First-principles data

Formula; Symmetry; Functional; Result
monoclinic CoSrBaN2; C2/m, monoclinic; r2SCAN; "phonon mean free path at 50% cumulative lattice thermal conductivity at 300 K (BTE, r2SCAN) 26.6 nm; four-phonon scattering fraction for heat-carrying modes at 300 K from the Boltzmann transport equation with r2SCAN 6.0 %"
cubic Zn3TcZr4; Im-3m, cubic; r2SCAN; "ρ 7.51 g cm⁻³; formation energy with respect to competing phases 43 meV atom⁻¹; energy of cohesion 4.52 eV atom⁻¹; total density of states (TDOS) at EF 0.65 per eV per atom"